Simulation summary

crystal, case, theory, remark, ΔE_B(Be 1s) relative to Be_Ga (q = -1) [eV]
GaN (gallium nitride), "nearest-neighbor Be_Ga–Li_i pair, charge 0, atom: Be with 4 N at 1.70 to 1.97 Å and 1 Li at 2.10 Å, part of the defect", HSE06 ΔSCF on r2SCAN geometries, "such values missed their lab check, which had only other elements", 0.72